Calculated properties

PtBa₆As₂N in P2₁/c, no. 14 was studied in r²SCAN+rVV10, where its E_form equals -1.00 eV atom⁻¹.

Within r²SCAN+U, wolframite-type MoMnO₄ in P2/c, no. 13 is found to have an E_form of -2.07 eV atom⁻¹. Measurements on MoMnO4 (C2/m) find a formation enthalpy of -2.058 eV/atom (298 K, solution calorimetry).

Fe₈ZrSc₃ in R3m, no. 160 was studied in r²SCAN, where its E_form equals -0.19 eV atom⁻¹.

In₄AuCa in Pmma, no. 51 was studied in r²SCAN, where its E_form equals -0.36 eV atom⁻¹.

Within r²SCAN+U, Cr₃MnCu₂O₈ in R-3m, no. 166 is found to have an E_form of -1.87 eV atom⁻¹.

TaLaN₃ in C2/m, no. 12 was studied in r²SCAN, where its E_form equals -1.35 eV atom⁻¹.

Bi₄Ag₃S₈ in C2/m, no. 12 was studied in r²SCAN, where its E_form equals -0.25 eV atom⁻¹.

Within r²SCAN, AgPdS₂O₈ in C2/m, no. 12 is found to have an E_form of -1.04 eV atom⁻¹.

GaMn₂Hf₃ in P4/mmm, no. 123 was studied in r²SCAN, where its E_form equals -0.19 eV atom⁻¹.

MnGeO in Pmn2₁, no. 31 was studied in r²SCAN, where its E_form equals -1.00 eV atom⁻¹.

Within r²SCAN, Ti6FeNi in I4/mmm is found to have an E_form of -0.11 eV atom⁻¹.

MgCu5Al2 in I41/amd was studied in r²SCAN, where its E_form equals -0.17 eV atom⁻¹.

Within r²SCAN, AuMgCa₂N in P4/mmm, no. 123 is found to have an E_form of -0.78 eV atom⁻¹.

Within r²SCAN, Rb2HfGe3O9 in P63/m is found to have an E_form of -2.33 eV atom⁻¹.

Within r²SCAN, NaBiS2 in R-3m is found to have an E_form of -0.88 eV atom⁻¹.

CsGeAsCl₆ in P312, no. 149 was studied in r²SCAN+rVV10, where its E_form equals -1.18 eV atom⁻¹.

Within r²SCAN, Cu(SeO2)2(AsF6)2 in C2 is found to have an E_form of -1.74 eV atom⁻¹.

NpMgTlBr₆ in P-31c, no. 163 was studied in r²SCAN+rVV10, where its E_form equals -1.59 eV atom⁻¹.

MoVSe₂S₂ in P-6m2, no. 187 was studied in r²SCAN+rVV10, where its E_form equals -0.89 eV atom⁻¹.

Within r²SCAN+rVV10, PbZnSn2Cl8 in P-1 is found to have an E_form of -1.26 eV atom⁻¹.

Within r²SCAN, Sc3Co8Sn in P3m1 is found to have an E_form of -0.23 eV atom⁻¹.

La₄N₃S in R-3m, no. 166 was studied in r²SCAN, where its E_form equals -1.78 eV atom⁻¹.

Within r²SCAN+rVV10, PtZr6Br15 in Im-3m is found to have an E_form of -1.54 eV atom⁻¹.

Within r²SCAN, RhLaAsN in P4/nmm, no. 129 is found to have an E_form of -1.08 eV atom⁻¹.